With a learned potential, in random cells that it relaxed and DFT didn't, we obtain for trigonal Na5Ca2LaN2 (P-3m1, No. 164) (pair: Ca La) an ordering energy from a machine-learning potential, with cells relaxed by the potential rather than by DFT of 8 meV per atom.

With a learned potential, in random cells that it relaxed and DFT didn't, we obtain for tetragonal BaPb14Ti16SnO48 (P4mm, No. 99) (pair: Pb Sn) an ordering energy from a machine-learning potential, with cells relaxed by the potential rather than by DFT of 0.0 meV per atom.

Calculations on tetragonal Y3Pd7Au2 (P4/mmm, No. 123) (pair: Au Pd) with a learned potential, in random cells that it relaxed and DFT didn't yield an ordering energy from a machine-learning potential, with cells relaxed by the potential rather than by DFT of 8 meV per atom.

With a learned potential, in random cells that it relaxed and DFT didn't, we obtain for orthorhombic CuPd3O4 (Pmna, No. 53) (pair: Cu Pd) an ordering energy from a machine-learning potential, with cells relaxed by the potential rather than by DFT of 10 meV per atom.

Calculations on tetragonal Y5Ni4AuSnSb4 (I-4, No. 82) (pair: Sb Sn) with a learned potential, in random cells that it relaxed and DFT didn't yield an ordering energy from a machine-learning potential, with cells relaxed by the potential rather than by DFT of -4 meV per atom.

With a learned potential, in random cells that it relaxed and DFT didn't, we obtain for hexagonal RbAg3Au2 (P6/mmm, No. 191) (pair: Ag Au) an ordering energy from a machine-learning potential, with cells relaxed by the potential rather than by DFT of 1 meV per atom.

Calculations on trigonal CoCuAl3 (P3m1, No. 156) (pair: Co Cu) with a learned potential, in random cells that it relaxed and DFT didn't yield an ordering energy from a machine-learning potential, with cells relaxed by the potential rather than by DFT of 14 meV per atom.

With a learned potential, in random cells that it relaxed and DFT didn't, we obtain for tetragonal FeCoNi2 (P4/mmm, No. 123) (pair: Co Ni) an ordering energy from a machine-learning potential, with cells relaxed by the potential rather than by DFT of 2 meV per atom.